hydroxylated (101) face of α-cristobalite SiO2 with 4.9 OH nm⁻² present as single silanols, band of the bend of OH bonded to Si (mixed with the Si-O stretch of OH bonded to Si; the lower in wavenumber of 2 such; 3 modes per cell) at the reacting site before the step O-H* + SiH3(NiPr2) → O-SiH3* + HNiPr2, 1.6 nm² cell
functional: r2SCAN+rVV10
remark: not checked against measurements
IIR per cell (E ⊥ surface): 230 km/mol

otherwise H-covered Si(001)-2×1, band of the bend of SiH bonded to Cl and two Si (the higher in wavenumber of 2 such; one mode per cell) at the reacting site before the step Cl* + H* → HCl(g) (with one atom from each of two neighbouring top atoms that aren't dimerised (SiH-Cl and SiH-H); each site atom also has an outer H), 2.4 nm² cell
functional: DFT-PBEsol
remark: not checked against measurements
IIR per cell (E ⊥ surface): 16 km/mol

HfO2(001) (monoclinic, hydroxylated, 7.6 bridging OH/nm²), band of the rock of CH3 bonded to Si (the highest in wavenumber of 3 such; 3 modes per cell) at the reacting site after the step O-H* + SiMe3(NMe2) → O-SiMe3* + HNMe2, 1.1 nm² cell
functional: DFT-PBEsol
remark: not checked against measurements; the product may have lower forms; rough, from few k-points
total in-plane IR intensity per cell (both components added): 330 km/mol

(0001)-oriented β-Si3N4 with 6.0 NH2 and 6.0 NH surface species per nm², band of the antisymmetric N-H stretch of NH2 bonded to Si (2 modes per cell) at the reacting site after the step N-H* + Hf(NMe2)4 → N-Hf(NMe2)3* + HNMe2, 1.5 nm² cell
functional: r2SCAN+rVV10
remark: not checked against measurements; the product may have lower forms
IIR per cell (E ⊥ surface): 1.3 km/mol